Computed values

Pb₂Cd₃BaSr₂Te₈ (C2/m) by r²SCAN+rVV10 (remark: doubtful: it includes the strain energy of another functional's geometry) => energy of formation -1.0 eV/atom
InNa₄Br₅ (I4/m) by SevenNet-l3i5 (machine-learned potential) => energy of formation -1.5 eV/atom
Sb₂S₃ (P2₁/m), two-dimensional crystal, 1-layer-thick film by r²SCAN+rVV10 => energy of formation -0.2 eV/atom
ordered Cd₀.₈Zn₀.₂Se₀.₂Te₀.₈ (R3m) by SevenNet-0 (machine-learned potential) => energy of formation -0.5 eV/atom
ordered Sr₀.₇₅Ca₀.₂₅Au₂Al (Imm2) by DFT-PBEsol => energy of formation -0.6 eV/atom
Pd₆ScGe₂ (P6̄2m) by PET-OMAD-S (machine-learned potential) => energy of formation -0.6 eV/atom
Ga₃Cu₃TiHf₂ (Amm2) by r²SCAN+SOC => energy of formation -0.4 eV/atom
B₇N₄P₃ (Imm2) by hybrid DFT (HSE06) (remark: doubtful: it includes the strain energy of another functional's geometry) => energy of formation -0.5 eV/atom